First-principles data

formula, case, theory, remark, ΔG of reaction (25 °C) [kJ mol⁻¹]
the aqueous reaction SiF3(CH3) + S(O)2(OH)(OOH) → SiF3(OCH3) + H2SO4, "undissociated molecules at 1 mol/L in pure water, no explicit solvent", LC-ωPBE-D3(BJ)/SMD//B3LYP-D4, checked against only a few measurements, -330.8
the aqueous reaction H13FSi9 (SMILES F[Si]12[SiH2][SiH]3[SiH2][SiH]([SiH2][SiH]1[SiH2]3)[SiH2]2) + H2O → H15FOSi9 (SMILES O[Si]1(F)[SiH2][SiH]2[SiH2][SiH2][SiH2][SiH]([SiH2]2)[SiH2]1), "undissociated molecules at 1 mol/L in pure water, no explicit solvent", DLPNO-CCSD(T)/CBS//B3LYP-D4 plus ωB97M-V/SMD solvation, checked against only a few measurements, -67.1
aqueous reaction H2SO4 + Ga(OH)2(OGa(OH)2(H2O))(H2O) → S(O)2(OH)(OGa(OH)2(H2O)) + Ga(OH)3(H2O), "undissociated solutes at 1 mol L⁻¹ in pure water, no explicit solvent molecules", ωB97M-V/C-PCM//B3LYP-D4, checked against only a few measurements, 6.6
aqueous reaction with reactants SiF2(OSiH3)2 and H2O and products SiH3(OH) and SiF2(OH)(OSiH3), "undissociated solutes at 1 mol L⁻¹ in pure water, no explicit solvent molecules", DLPNO-CCSD(T)/CBS//B3LYP-D4 plus ωB97M-V/SMD solvation, checked against only a few measurements, 9.1
aqueous reaction with reactants S(O)2(OH)(OOH) and Si(OH)2(SiH3)2 and products H2SO4 and Si(OH)2(SiH3)(OSiH3), "undissociated solutes at 1 mol L⁻¹ in pure water, no explicit solvent molecules", LC-ωPBE-D3(BJ)/SMD//B3LYP-D4, checked against only a few measurements, -560.0
the aqueous reaction NH2OH + GeH2(SiH3)2 → GeH2(ONH2)(SiH3) + SiH4, "undissociated molecules at 1 mol/L in pure water, no explicit solvent", ωB97M-V/C-PCM//B3LYP-D4, checked against only a few measurements, 5.0
aqueous reaction with reactants CH3C(O)OOH and SiH(OH)2(SiH3) and products CH3COOH and Si(OH)3(SiH3), "undissociated solutes at 1 mol L⁻¹ in pure water, no explicit solvent molecules", LC-ωPBE-D3(BJ)/SMD//B3LYP-D4, checked against only a few measurements, -453.2
NH2OH + Sn(OH)3(OSn(OH)3) → Sn(OH)3(ONH2) + Sn(OH)4 (in water), "undissociated solutes at 1 mol L⁻¹ in pure water, no explicit solvent molecules", DLPNO-CCSD(T)/CBS//B3LYP-D4 plus ωB97M-V/SMD solvation, checked against only a few measurements, 10.6
aqueous reaction with reactants SiHF(SiH3)2 and H2O and products HF and SiH(OH)(SiH3)2, "undissociated solutes at 1 mol L⁻¹ in pure water, no explicit solvent molecules", ωB97M-V/C-PCM//B3LYP-D4, checked against only a few measurements, 29.2
the aqueous reaction B(NH2)2(NHB(OH)(NH2)) + H2O → B(NH2)3 + B(OH)2(NH2), "undissociated molecules at 1 mol/L in pure water, no explicit solvent", ωB97M-V/C-PCM//B3LYP-D4, checked against only a few measurements, -43.1
aqueous reaction with reactants H2O and GeHF2(SiH3) and products H2 and GeF2(OH)(SiH3), "undissociated solutes at 1 mol L⁻¹ in pure water, no explicit solvent molecules", LC-ωPBE-D3(BJ)/SMD//B3LYP-D4, checked against only a few measurements, -19.9
reaction in water with reactants SiF3(OSiH3) and H2SO4 and products SiF3(OS(O)2(OH)) and SiH3(OH), "undissociated solutes at 1 mol L⁻¹ in pure water, no explicit solvent molecules", PBE0-D3(BJ)/SMD//B3LYP-D4, checked against only a few measurements, 51.5